Calculated properties

Compound	System	Functional	Remark	Conversion reaction energy [eV]
clean Cu$_2$O(111) slab	reaction Cu* + ZrCl4(g) → [1 Zr in Cu's place, with 3 Cl adsorbed]* + CuCl(g) at a top Cu atom (originally bonded to 1 O), lateral cell area of 1.24 nm²	RPBE//r²SCAN+rVV10	not checked against measurements; a state may be metastable	-0.27